Computed values

## monoclinic Al4GeO8(001) (C2/m, #12), 22.8 Å film
PBE+D3 results
remark: doubtful: it includes the strain energy of another functional's geometry
surface energy γ: 2.04 J/m2

## B4N3P (P3m1), (11-20) surface, 6.7 Å film
DFT-r2SCAN results
remark: doubtful: it includes the strain energy of another functional's geometry
surface energy γ: 0.22 J/m2

## tetragonal lithium aluminium oxide(001) (P4_12_12, #92), 4.7 Å film
PET-MAD-S 1.6+D3(BJ) (machine-learned potential) results
surface energy γ: 2.03 J/m2

## monoclinic WMoGe2Si2(110) (C2/m, #12), 6.1 Å film
DFT-PBE results
surface energy γ: 1.83 J/m2

## rhombohedral ScTe2Sb3Se(11-20) (R3m, #160), 8.3 Å film
r2SCAN+D3(BJ)-ATM results
remark: doubtful: it includes the strain energy of another functional's geometry
surface energy γ: -0.02 J/m2

## rock-salt MgS (Fm-3m), (001) surface, 10.4 Å film
DFT (LDA) results
remark: doubtful: it includes the strain energy of another functional's geometry
surface energy γ: 0.58 J/m2

## triclinic copper(II) metavanadate(100) (P-1, #2), 3.5 Å film
MACE-MPA-0 (machine-learned potential) results
surface energy γ: 0.26 J/m2

## orthorhombic ordered Ti0.5Zr0.5(100) (Pmmn, #59), 7.6 Å film
PET-MAD-S 1.6 (machine-learned potential) results
surface energy γ: 1.89 J/m2

## trigonal ordered Cd0.5Zn0.5O(11-20) (P3m1, #156), 10.1 Å film
PBEsol+D3(BJ) results
remark: doubtful: it includes the strain energy of another functional's geometry
surface energy γ: 1.00 J/m2

## orthorhombic barium germanide BaGe5(110) (Imma, #74), 4.2 Å film
WC results
remark: doubtful: it includes the strain energy of another functional's geometry
surface energy γ: 0.51 J/m2

## orthorhombic ordered Si0.5Ge0.5O2(010) (Cmmm, #65), 9.3 Å film
DFT-PBE results
surface energy γ: 1.01 J/m2

## tetragonal hafnium nickel silicide HfNi2Si2(100) (I4/mmm, #139), 7.4 Å film
MACE-MPA-0 (machine-learned potential) results
surface energy γ: 2.05 J/m2